Simulation summary

With rev-vdW-DF2//r2SCAN+rVV10, we obtain for the reaction O-Hf(NEt2)3* → O-Hf(NHEt)(NEt2)2* + CH2=CH2 (alkene elimination; following O-H* + Hf(NEt2)4 → O-Hf(NEt2)3* + HNEt2; the grafted Hf is bonded to one O and one OH of the surface) on α-cristobalite SiO2(101) with 4.9 single silanols per nm² (1.63 nm² cell) (remark: not checked against measurements) an activation energy from an intermediate of 2.43 eV and a reverse barrier from an intermediate of 1.32 eV.